Simulation summary

Crystal & System & Theory & Remark & Result \\
\hline
α-quartz SiO$_2$(0001) with 9.7 OH per nm², all in geminal Si(OH)2 pairs & etch step (*O)2SiF2 + HF(g) + NH3(g) → (*O)SiF3 + *OH + NH3(g) (HF breaking the Si-O back bond, with NH3 as the proton's relay), surface unit cell of 1.44 nm² & r²SCAN+rVV10 & not checked against measurements; a better way to the gas may need less & energy of the desorbed gaseous product relative to its adsorbed state 0.66 eV \\
bare (1$\bar{1}$02)-oriented α-Al$_2$O$_3$ surface & etch step *Al + *OH + HCl(g) → *Al-Cl + H2O(g) (HCl turning OH into H2O; once the site has reacted with 1 HCl), 1.22 nm² supercell & RPBE//r²SCAN+rVV10 & not checked against measurements; includes a rearrangement after desorption & energy required to desorb the volatile reaction product 0.83 eV \\
β-Si3N4(0001) with 6.0 OH and 6.0 NH per nm² & etch step (*N)2(*NH)Si(OH) + HF(g) + HF(g) → (*N)(*NH)SiF(OH) + *NH + HF(g) (HF breaking the Si-N back bond (to *N), with a second HF as the proton's relay), 1.50 nm² cell & HSE06-D3(BJ)//r²SCAN+rVV10 with a ωB97M-V cluster correction & not checked against measurements; a better way to the gas may need less; the surface is metastable, as it has a lower form & energy required to desorb the volatile reaction product 0.53 eV \\
Ge(111), with one H on each top Ge atom & etch step (*Ge)GeCl3 + Cl(g) → *Ge• + GeCl4(g) (Cl• breaking the last Ge-Ge back bond), 1.25 nm² cell & RPBE//r²SCAN+rVV10 & not checked against measurements; its electronic state is in doubt & energy of the desorbed gaseous product relative to its adsorbed state -0.18 eV \\